First-principles data

[HSE06 on r2SCAN geometries] amorphous In-Zn oxide (In:Zn = 5:1), O atom (bonded to 4 In; 3.46 Å from the defect) at an O vacancy holding one H (charge +1; as H on metal; the missing O was bonded to 4 In; nearest metals In at 2.0 Å, In at 2.4 Å, In at 2.5 Å, In at 2.7 Å and Zn at 3.1 Å) (remark: such values missed their lab check; a learned potential made the glass): quadrupole coupling C_Q of ¹⁷O = -3.28 MHz